gaseous MoCl5(NHtBu)⁻, doublet, in loosely held pieces, anion of: (tert-butylamido)pentachloromolybdenum
functional: ωB97X-D3(BJ)
stockholder (Hirshfeld) charge on Mo: 0.58 e
algebraically smallest Hirshfeld charge of an individual chlorine atom: -0.34 e
most positive Hirshfeld charge on a single Cl atom: -0.19 e
Hirshfeld spin population ρ_spin(Mo): 0.88
minimum stockholder (Hirshfeld) spin population at an individual Cl atom: 0.00
maximum Hirshfeld net spin (α − β) at any one chlorine centre: 0.05

gaseous MoH2F4⁺, doublet, rearranged, cation of: tetrafluorodihydridomolybdenum
functional: ωB97X-D3(BJ)
stockholder (Hirshfeld) charge on Mo: 1.11 e
algebraically smallest Hirshfeld charge of an individual hydrogen atom: 0.00 e
most positive Hirshfeld charge on a single H atom: 0.31 e
algebraically smallest Hirshfeld charge of an individual fluorine atom: -0.13 e
most positive Hirshfeld charge on a single F atom: -0.07 e
Hirshfeld spin population ρ_spin(Mo): 0.84

gaseous MoCl(PMe3)⁺, quintet, cation of: chloro(trimethylphosphine)molybdenum
functional: ωB97X-D3(BJ)
stockholder (Hirshfeld) charge on Mo: 0.63 e
stockholder (Hirshfeld) charge on Cl: -0.17 e
Hirshfeld charge on the trimethylphosphine ligand: 0.54 e
Hirshfeld spin population ρ_spin(Mo): 3.69
Hirshfeld spin population ρ_spin(Cl): 0.18
Hirshfeld spin density on the trimethylphosphine ligand: 0.13

gaseous MoMe(CO)2⁺, triplet, cation of: dicarbonyl(methyl)molybdenum
functional: ωB97X-D3(BJ)
stockholder (Hirshfeld) charge on Mo: 0.79 e
Hirshfeld charge on the CH₃ ligand: 0.01 e
net charge on each carbonyl ligand from Hirshfeld population analysis: 0.10 e
Hirshfeld spin population ρ_spin(Mo): 1.67
CH3 spin population (Hirshfeld): 0.09
Hirshfeld spin population on each CO ligand: 0.12

gaseous MoCl(CO)5, name: pentacarbonylchloromolybdenum
functional: ωB97X-D3(BJ)
stockholder (Hirshfeld) charge on Mo: 0.29 e
stockholder (Hirshfeld) charge on Cl: -0.31 e
lowest sum of C and O Hirshfeld charges within one carbonyl ligand: -0.06 e
most positive carbonyl ligand charge (Hirshfeld): 0.02 e
Hirshfeld spin population ρ_spin(Mo): 0.60
Hirshfeld spin population ρ_spin(Cl): 0.12